Computed values

Crystal, Case, Functional, Remark, Result
otherwise H-covered Si(001)-2×1 with rebonded SB steps, "reaction Ga(C2H5)3(g) → Ga(C2H5)2* + C2H5* (dissociative adsorption) at two neighbouring rebonded atoms at a step's foot (bare Si and bare Si), 4.73 nm² cell", RPBE//r2SCAN+rVV10, not checked against measurements, adsorption energy before reaction (negative if bound) 0.14 eV; reaction energy relative to the separated reactants -2.24 eV
"alpha-cristobalite SiO₂ (101) surface, single silanol coverage 4.9 /nm²", "reaction O-InMe2* + O3 → O-InMe(OOOMe)* (oxidant's insertion; following O-H* + InMe3 → O-InMe2* + CH4; the grafted In is bonded to one O and one OH of the surface), surface cell area 1.63 nm²", RPBE//r2SCAN+rVV10, not checked against measurements; the surface has already gained unpaired spins, adsorption energy before reaction (negative if bound) -0.08 eV